Calculated properties

| Crystal | Space group | Case | Functional | Remark | Result |
|---|---|---|---|---|---|
| Mo5WGe6Si6 | Amm2 | - | HSE06 | - | density of states within about 0.4 eV of the Fermi level 0.079 states/eV per atom |
| monoclinic Hf₂S₆SnTe₂Ti | No. 6 | - | r2SCAN+D3(BJ) | - | density of states within about 0.4 eV of the Fermi level 0.193 states/eV per atom; energy of mixing from Hf2TiSnS8 and Hf2TiSnTe8 in the P2/m structure 5.042 meV/atom |
| tetragonal Ag₆GaSn | No. 123 | lead at the silver position (next to 8 Ag and 4 Ga), 1 in 24 | r²SCAN | - | lattice constant a 4.216 Å; lattice constant c 8.268 Å; mean distance from the doped site to its 12 nearest neighbours 3.031 Å; change in volume per atom 2.723 % |
| 1T-Te₂Ti | - | atomically thin sheet, 2 layers | r2SCAN+D3(BJ) | - | density of states within about 0.2 eV of the Fermi level 0.397 states/eV per atom |
| SnPb6GeSe8 | Cm | - | PBE0-1/3 | doubtful: it includes the strain energy of another functional's geometry | energy of mixing from Pb3GeSe4 and SnPb3Se4 in the C2/m structure -0.002 meV/atom |
| orthorhombic CGe₃Si₆ | No. 44 | - | BEEF-vdW | - | density of states within about 0.4 eV of the Fermi level 0.061 states/eV per atom |
| cubic MnTa | No. 221 | (110) face, 8.6 Å film | LDA | - | density of states within about 0.2 eV of the Fermi level 0.915 states/eV per atom; spin polarisation near the Fermi level -16.61 %; largest spin moment on one atom 1.139 μB |
| andalusite (Al₂O₅Si) | - | gallium at the silicon position, 1 in 4 | SevenNet-0 (machine-learned potential) | - | substitution energy 4.6 eV |
| orthorhombic AcBa₂I₂LaO₄ | No. 38 | - | mBJ | doubtful | mean electron mass 1.67 electron masses |
| orthorhombic Ag₂Al₃Cu₇ | No. 44 | - | PBEsol | - | volume 13 Å³ per atom |
| monoclinic Fe₃Ni₈ | No. 12 | (110) face, 9.5 Å film | HSE06 | doubtful: it includes the strain energy of another functional's geometry | surface energy 2.3 J/m² |
| Ag2HgSiSe2Te2 | C2 | Al substituting for Hg, 1 in 4 | B1WC | - | calculated widest gap near the Fermi level 0.317 eV; calculated gap between filled and empty levels 0.000 eV |
| trigonal SSe₃TaW | No. 156 | scandium at the tungsten position (next to 6 Se), 1 in 6 | optB88-vdW | doubtful: it includes the strain energy of another functional's geometry | substitution energy -1.1 eV |
| tetragonal CoNi₃Sc₄ | No. 123 | (110) face, 11.0 Å film | BEEF-vdW | doubtful | density of states within about 0.2 eV of the Fermi level 0.731 states/eV per atom |
| trigonal Al₄GaInP₆ | No. 156 | neutral indium on the phosphorus site (site 5 of 6), 36-atom cell | r2SCAN+D4 | doubtful: the moment doesn't fit the electron count, so bands are partly filled on this k-mesh | net spin moment of the cell 1.75 μB; largest spin moment on one atom 0.243 μB |
| monoclinic Nb₂Se | No. 12 | (100) face, 13.9 Å film | HSE06 | - | calculated band gap 0.0 eV |